First-principles data

## bixbyite indium oxide, Mn_In, charge +1, spin 3/2, on the In site with 6 O at a mean 2.18 Å, about S6 symmetry, nucleus: O with 4 In at 2.11 to 2.23 Å, 4.02 Å from the atom with the most spin, mean of 6 alike
DD-PBE0 on HSE06 geometries results
isotropic ¹⁷O hyperfine coupling a: -0.38 MHz
axial ¹⁷O hyperfine coupling b (A∥ = a + 2b): -0.23 MHz
quadrupole coupling eQVzz/h of ¹⁷O: 1.66 MHz
net spin on the atom (in its Voronoi cell): 0.000 electrons

## ZrF4(100) in the β phase, reaction ZrBr* + F* + SiBr4(g) → ZrBr2* + SiFBr3(g) at a top Zr atom (originally bonded to 6 F), 1.54 nm^2 surface supercell
ωB97M-V//r2SCAN+rVV10 results
remark: not checked against measurements; a state may be metastable
reaction energy of the ligand's uptake: -0.21 eV

## otherwise H-covered Si(001)-2×1, reaction P(SiH3)3(g) → P(SiH3)2* + SiH3* (dissociative adsorption) at the two atoms of one dimer (bare Si and bare Si), 2.36 nm² cell
HSE06-D3(BJ)//r2SCAN+rVV10 results
remark: not checked against measurements
adsorption energy before reaction (negative if bound): -1.80 eV
reaction energy (from the separated reactants to the product): -3.01 eV

## gas-phase dissociation SnF4(SMe2) → SnF3(SMe2) + F
B2GP-PLYP-D3(BJ)//ωB97X-D3(BJ) results
remark: not checked against measurements
bond dissociation energy at 0 K: 4.65 eV

## N–O bond cleavage in adsorbed NO, leaving N* and O*, on CoSi2(111) with Si termination
RPBE//rev-vdW-DF2 results
activation barrier from the adsorbed reactant: 0.55 eV

## WSi2 (I4/mmm), C11b structure, under a constant hydrostatic tension of 2 GPa, in tension along [100], other stresses relaxed, stress and strain counted from the hydrostatic state
r²SCAN results
remark: past the first instability in r2SCAN
transverse strain (perpendicular to the load and to [010], at 15% tensile strain): -1.5 %
transverse strain (perpendicular to the load and to [010], at 15.6% tensile strain): -1.5 %
transverse strain (perpendicular to the load and to [010], at 16.2% tensile strain): -1.5 %
transverse strain (perpendicular to the load and to [010], at 16.9% tensile strain): -1.5 %
transverse strain (perpendicular to the load and to [010], at 17.5% tensile strain): -1.5 %

## a free-standing (110) film of 8 cation layers cut from polar orthorhombic (Pca21) ZrO2, polar axis c, with 1 × (O replaced by 2 Cl) on each face per 37 Å² cell
r2SCAN+rVV10 results
remark: not checked against measurements
surface stress along the cell's 5.08 Å edge (positive if tensile): -1.39 N/m
surface stress perpendicular to the cell's 5.08 Å edge (positive if tensile): 0.37 N/m
magnitude of the shear surface stress along the cell's 5.08 Å edge: 0.00 N/m

## (0001)-oriented AlN whose top aluminum layer is 75% NH2-capped and 25% NH3-capped, etch step *Al + *NH2 + HI(g) → *Al-I + NH3(g) (HI turning NH2 into NH3), supercell cross-section 1.00 nm²
transition-state theory on RPBE//r2SCAN+rVV10 results
remark: not checked against measurements; a higher saddle may lie on the way; the polar slab has an unscreened field; the products lie above the transition state; the saddle covers only a later part of the step; the saddle may be that of another motion
log10 of the rate of crossing the barrier in s⁻¹ (from the gas at 1 Torr, per free site, 25 °C): -1.2
log10 of the rate of crossing the barrier in s⁻¹ (from the gas at 1 Torr, per free site, 250 °C): 0.2
log10 of the rate of crossing the barrier in s⁻¹ (from the gas at 1 Torr, per free site, 600 °C): 0.9
log10 of the rate constant of crossing the barrier in s⁻¹ (from the start of the path, 25 °C): 7.9

## Al at the Σ5 (001) twist grain boundary in fcc Cu, one solute per 0.64 nm² of boundary area
r²SCAN results
remark: this method missed its lab check
segregation energy from a substitutional site in bulk Cu (negative if bound) (most stable site): -0.10 eV

## gaseous Co(OMe)2⁻, triplet, anion of: dimethoxocobalt
ωB97X-D3(BJ) results
Co-O distance (center to ligand): 1.842 Å
O-Co-O angle: 174 degrees

## ZrAl3-type Pd3Tl, geometry optimized at the r²SCAN level
PBEsol + Boltzmann transport with a constant relaxation time results
remark: the same calculation in r2SCAN missed its lab check on Hall coefficients for a constant mean free path
ordinary weak-field Hall coefficient at 295 K (negative if electron-like) (field along a): 18.1 ×10⁻¹⁰ m³/C
ordinary weak-field Hall coefficient at 295 K (negative if electron-like) (field along c): -5.82 ×10⁻¹⁰ m³/C
ordinary weak-field Hall coefficient at 295 K (negative if electron-like) (averaged over directions): 10.1 ×10⁻¹⁰ m³/C

## single Cu adatom on Mo(110) with 0.25 ML Zr substituted into the top layer
r2SCAN+rVV10 results
remark: this method missed its lab check on metal adatoms; the added element's arrangement is assumed
adsorption energy from the free atom (negative if bound): -3.908 eV

## intermediate of the gas-phase reaction Al(CH3)3 + Si(OH)3(Si(OH)3) → Al(Si(OH)3)(CH3)2 + Si(OH)3(CH3), singlet, whose only reacting bonds are the old Si-Si and the new Si-C; second reactant: a molecular model of an oxygen vacancy, which is an Si-Si bond; surface modeled: silica
ωB97X-D3(BJ) results
entropy at 298 K and 1 bar relative to the separated reactants: -206.2 J/(mol K)
Al-O distance (shorter additional bond between the two reactants): 1.86 Å
Al-O Mayer bond order (shorter additional bond between the two reactants): 0.66
Al-O distance (longer additional bond between the two reactants): 1.88 Å
Al-O Mayer bond order (longer additional bond between the two reactants): 0.64
total Hirshfeld charge on the first reactant's atoms: 0.01 e

## monoclinic HfO2 (P21/c) alloyed with Y and Nb at 6.25% and 6.25% of the metal sites, respectively, lattice-matched to the polar phase's (001) plane under -2% biaxial strain, own minimum-energy orientation, cation disorder from a single Hf28Y2Nb2O64 SQS
r2SCAN+rVV10 results
mean Bader charge of Y: 2.23 e
mean Bader charge of Hf: 2.71 e
mean Bader charge of Nb: 2.88 e
mean Bader charge of O: -1.35 e

## AlH2(N(CH3)2) adsorbed on Al/Rh-terminated RhAl(110)
r2SCAN+rVV10//rev-vdW-DF2 results
remark: the same calculation in rev-vdW-DF2 missed its lab check on binding energies
harmonic free energy of adsorption at 10 Pa (200 °C): -2.49 eV
harmonic free energy of adsorption at 10 Pa (300 °C): -2.25 eV
harmonic free energy of adsorption at 10 Pa (400 °C): -2.01 eV

## hydroxylated monoclinic HfO2(-111), with 2.3 terminal OH and 2.3 bridging OH per nm², surface O atom (bonded to 3 Hf, and to Si of the adsorbate; 1.2 Å below the adsorbate-free surface's top heavy atom) beside intact adsorbed Si(OEt)4, coverage 0.76 per nm²
r2SCAN ΔSCF on r2SCAN+rVV10 geometries results
remark: its lab check passed, but had no case like this
core-level O 1s binding energy (from the vacuum level of the adsorbate-free surface, calibrated to one measured line): 535.46 eV
core-level O 1s binding-energy shift (relative to the substrate's own line): 0.25 eV
initial-state part of the O 1s shift (relative to the substrate's own line): -0.09 eV
final-state (screening) part of the O 1s shift (relative to the substrate's own line): 0.34 eV

## the reaction W(CH3)5* → W(CH3)4* + CH3* on W(110)
r2SCAN+rVV10//rev-vdW-DF2 results
remark: the same calculation in rev-vdW-DF2 missed its lab check; no saddle, as the path falls straight to the products
energy of the proposed path's top above the adsorbed reactant: 0.05 eV

## layered hexagonal (held flat) Al0.75Sc0.25N with Hf on 18.8% of the cation sites and compensating vacancies on 6.25% of the cation sites, stress-free, one quasi-random Al24Sc12Hf9N48 cell
GGA-PBEsol results
remark: not checked against measurements
lattice constant a: 3.490 Å
lattice constant c: 4.364 Å

## intermediate of the gas-phase ligand exchange RhCl(CO)2 + Al(N(CH3)2)3 → Rh(N(CH3)2)(CO)2 + Al(N(CH3)2)2Cl, spin multiplicity 1, containing both the breaking and the forming bonds
ωB97X-D3(BJ) results
Rh-Cl distance (bond that the reaction breaks): 2.40 Å
Rh-Cl Mayer bond order (bond that the reaction breaks): 0.52
Al-N distance (bond that the reaction breaks): 1.93 Å
Al-N Mayer bond order (bond that the reaction breaks): 0.66
Rh-N distance (bond that the reaction forms): 2.09 Å
Rh-N Mayer bond order (bond that the reaction forms): 0.42

## tetragonal rutile tin dioxide, Co_Sn
r²SCAN results
unpaired electrons (charge +1): 2
unpaired electrons (charge 0): 1
local moment on the Co atom (charge +1, in its PAW sphere): 1.35 μB
local moment on the Co atom (charge 0, in its PAW sphere): 0.90 μB

## non-crystalline In-Ga oxide of metal composition In:Ga = 1:2, Ga atom (bonded to 5 O; 3.75 Å from the defect) at an O vacancy (charge +2; the missing O was bonded to 1 In and 2 Ga; nearest metals Ga at 1.7 Å, Ga at 1.9 Å, In at 2.2 Å, In at 3.2 Å and Ga at 3.5 Å)
r²SCAN results
remark: not checked against measurements; a learned potential made the glass; without the cell's charged background, about 0.2 eV higher per unit of positive charge; with the core hole its sign may differ
initial-state Ga 1s binding-energy shift (relative to its element's mean in the defect-free film): 0.07 eV
initial-state Ga 1s binding-energy shift (relative to the same atom without the defect): 0.07 eV

## tantalum nitride (P-62m), migration of the H interstitial, at the highest-energy transition state for diffusion along [001], H coordinated by 1 N
r²SCAN results
remark: rough, from a coarse k-mesh
relaxation volume: 3.0 Å³

## interstitially incorporated Cu in amorphous TeO2, q = +1, mean over supercells
r²SCAN results
remark: not checked against measurements; a learned potential made the glass
barrier to migrate 10 Å from its lowest site: 0.94 eV

## loss of one Cl atom from adsorbed Al(CH3)3Cl to the surface, forming Al(CH3)3* and Cl*, on Al-terminated RuAl(100)
harmonic transition-state theory on rev-vdW-DF2 results
remark: this method missed its lab check on barriers; an adsorbate has partly split
log10 of the forward rate constant in s⁻¹ (200 °C): 12.1
log10 of the forward rate constant in s⁻¹ (300 °C): 12.2
log10 of the forward rate constant in s⁻¹ (400 °C): 12.3

## amorphous Ni60Nb40 with one Nb atom replaced by W, mean value over the sites sampled
r²SCAN results
remark: not checked against measurements; a learned potential made the glass; only 2 sites gave a value
substitution energy (against bulk W and bulk Nb): 0.67 eV

## rutile germanium dioxide, P_Ge, defects of charge +1, no scattering by free electrons or holes, mean over crystal directions
PBEsol (partly with r2SCAN force constants) + T-matrix and Boltzmann transport results
remark: the same calculation in r2SCAN missed its lab check on dopants that give free carriers; the defect's scattering is probably a little low
lattice thermal conductivity at 300 K (1e17 defects/cm³): 44.9 W/(m K)
lattice thermal conductivity at 300 K (1e18 defects/cm³): 44.9 W/(m K)
lattice thermal conductivity at 300 K (1e19 defects/cm³): 44.3 W/(m K)
lattice thermal conductivity at 300 K (1e20 defects/cm³): 39.8 W/(m K)
lattice thermal conductivity at 300 K (1e21 defects/cm³): 24.6 W/(m K)

## gas-phase dissociative electron attachment e⁻ + RuCpEt(CO) → RuEt(CO) + Cp⁻
ωB97M-V//ωB97X-D3(BJ) results
remark: not checked against measurements
thermochemical threshold energy at 0 K: 2.32 eV

## α-quartz silica (P3221), Ir_Si, total magnetic moment 1 μB for q = -2 and 2 μB for q = -3, metastable configuration at q = -2
r²SCAN results
remark: the spin is unsure; an unsure charge correction; this method missed its lab check
transition level above valence band (-2/-3): 5.82 eV
transition level below conduction band (-2/-3): 0.78 eV

## In2 Li1 Rh1 (Fm-3m), J ∥ [10-1] on (111), single crystal, Fuchs-Sondheimer-type diffuse surfaces with p = 0
r2SCAN + a Boltzmann size-effect model results
remark: not checked against measurements; its bulk resistivity comes from a calculation that missed its lab check
square-wire resistivity at 295 K (5 nm wide): 28.6 μΩ cm
square-wire resistivity at 295 K (10 nm wide): 18.3 μΩ cm
square-wire resistivity at 295 K (20 nm wide): 13.2 μΩ cm

## TiSi2 (Fddd), Mo migration by the interstitial mechanism, axes a < b < c
optB86b-vdW on r2SCAN geometries results
remark: not checked against measurements
migration barrier (in all three dimensions): 1.20 eV
solution energy at the highest saddle (against bulk Mo): 3.90 eV
energy of the true interstitial above the lowest form, where it takes a host atom's site: 0.18 eV
migration barrier as a true interstitial, never resting on a host atom's site: 1.03 eV

## Ge (Fd-3m) with Te on 0.463% of the Ge sites (2.0×10²⁰ cm⁻³), periodic array of neutral dopants, at the undoped r2SCAN lattice, no spin-orbit coupling, conduction band edge taken at L
LAK on r2SCAN geometries results
remark: not checked against measurements; its carriers are neither clearly free nor bound
calculated change in the band gap on doping (between the host-like band edges): -0.030 eV

## Al2 Ba1 Ge2 (I4/mmm), geometry optimized at the r²SCAN level
GGA-PBEsol results
mean Fermi velocity: 5.66 ×10⁵ m/s